DFT results

amorphous Y–Zr–Hf–Al–O (10.2 at.% Y, 9.8 at.% Zr, 8.7 at.% Hf, 7.6 at.% Al and 63.7 at.% O)
functional: r2SCAN with HSE06's shift
remark: a learned potential made the glass
theoretical Tauc-plot optical bandgap: 5.372 eV
n at 633 nm: 2.009

amorphous Si–B–Ca–O–N (22.9 at.% Si, 9.5 at.% B, 5.7 at.% Ca, 53.8 at.% O and 8 at.% N)
functional: r2SCAN with HSE06's shift
remark: a learned potential made the glass
theoretical Tauc-plot optical bandgap: 5.934 eV
n at 633 nm: 1.589

amorphous Al52Hf48 oxide
functional: r2SCAN with HSE06's shift
remark: a learned potential made the glass
theoretical Tauc-plot optical bandgap: 5.751 eV
n at 633 nm: 1.904

amorphous Ge–Ti–Al–Si–O (12.8 at.% Ge, 9.7 at.% Ti, 8.3 at.% Al, 3.8 at.% Si and 65.3 at.% O)
functional: r2SCAN with HSE06's shift
remark: a learned potential made the glass
theoretical Tauc-plot optical bandgap: 4.479 eV
n at 633 nm: 1.846

amorphous GeSeS (atomic ratio Ge:Se:S = 20:71:9)
functional: r2SCAN with HSE06's shift
remark: a learned potential made the glass; this method failed a lab check: Tauc gap, between like materials
theoretical Tauc-plot optical bandgap: 1.827 eV

amorphous SbTeSe (atomic ratio Sb:Te:Se = 40:29:31)
functional: r2SCAN with HSE06's shift
remark: a learned potential made the glass; this method failed a lab check: Tauc gap, between like materials
theoretical Tauc-plot optical bandgap: 0.907 eV

amorphous Al–Si–Hf–O (23 at.% Al, 11.5 at.% Si, 2.6 at.% Hf and 62.8 at.% O)
functional: r2SCAN with HSE06's shift
remark: a learned potential made the glass
theoretical Tauc-plot optical bandgap: 6.107 eV
n at 633 nm: 1.648

amorphous GeAsTe (atomic ratio Ge:As:Te = 10:17:73)
functional: r2SCAN with HSE06's shift
remark: a learned potential made the glass; this method failed a lab check: Tauc gap, between like materials
theoretical Tauc-plot optical bandgap: 0.508 eV

amorphous Al–Y–Si–O–N (18.9 at.% Al, 15.6 at.% Y, 7.6 at.% Si, 40 at.% O and 18 at.% N)
functional: r2SCAN with HSE06's shift
remark: a learned potential made the glass
theoretical Tauc-plot optical bandgap: 4.386 eV
n at 633 nm: 1.932

amorphous GeSe (atomic ratio Ge:Se = 27:73)
functional: r2SCAN with HSE06's shift
remark: a learned potential made the glass; this method failed a lab check: Tauc gap, between like materials
theoretical Tauc-plot optical bandgap: 1.929 eV

amorphous Si88Y12 oxide
functional: r2SCAN with HSE06's shift
remark: a learned potential made the glass
theoretical Tauc-plot optical bandgap: 6.690 eV
n at 633 nm: 1.523

amorphous GeAsSe (atomic ratio Ge:As:Se = 17:28:55)
functional: r2SCAN with HSE06's shift
remark: a learned potential made the glass; this method failed a lab check: Tauc gap, between like materials
theoretical Tauc-plot optical bandgap: 1.489 eV